Calculated properties

| Formula | Symmetry | Case | Method | Remark | Result |
|---|---|---|---|---|---|
| FeLiK$_2$O$_3$ | No. 67 | - | r2SCAN+U | - | heat of formation -1.75 eV atom⁻¹ |
| InIrY$_4$ | No. 216 | - | DFT-PBEsol | - | bulk elastic modulus 71 GPa |
| CoGe53 | F-43m | - | DFT-r2SCAN | - | max. atomic moment 1.44 μB; μ$_{0M}$ 0.01 T; magnitude of the spin polarization at the Fermi level 34 %; energetic preference for ferromagnetism over the lowest-lying alternative ordering 93 meV per magnetic atom |
| W$_2$CuHoO$_8$ | No. 13 | - | DD-r2SCANH | 4f levels left out | bandgap difference (lowest direct − fundamental, DD-r2SCANH) 0.19 eV |
| NbTiC | No. 156 | - | DFT-r2SCAN | - | average volume per atom 13.6 Å3/atom |
| SnBiO$_2$Br | No. 107 | - | DFT-HSE06 | - | computed bandgap energy 2.26 eV |
| ordered In$_{0.5}$Ga$_{0.5}$Se | No. 156 | (0001) slab | band alignment in G0W0 (on r2SCAN's bands) | from the mean of two faces 0.5 eV apart | E$_{vac}$ − E$_{VBM}$ at the G0W0 level 5.64 eV; depth of the G0W0 conduction band minimum below the vacuum level at the most stable surface 4.46 eV |
| Ge$_3$Te$_2$S | No. 164 | - | r2SCAN+rVV10 | - | magnetic moment per atom 0.00 μ_B/atom |
| CoTh | No. 63 | (010) slab, no spin | DFT-r2SCAN | - | WF 2.69 eV |
| Sr7PbTa32O88 | P312 | - | DFT-r2SCAN | - | average volume per atom 13.1 Å3/atom |
| W$_7$NbRh$_{16}$O$_{48}$ | No. 69 | - | DFT-r2SCAN | - | magnetic moment per atom 0.00 μ_B/atom |
| Ag$_3$NiSc$_4$ | No. 123 | - | DFT-r2SCAN | - | rigidity modulus 34 GPa; elastic modulus 90 GPa |